MS-PBEl predicts that discandium carbide (Sc2C) (Fd-3m) has a density of states within about 0.4 eV of the Fermi level of 0.575 states/eV per atom.

r2SCAN+rVV10 gives La6Ti3O2 (I4/mmm) a density of states within about 0.4 eV of the Fermi level of 1.062 states/eV per atom.